Within PBEsol, a (001) slab of fcc ruthenium (20.7 Å thick) is found to have a nearest-neighbor distance averaged over all atoms of 2.620 Å, a film thickness t from the outermost nuclear positions of 18.67 Å and a minimum distance between any two atoms of 2.578 Å.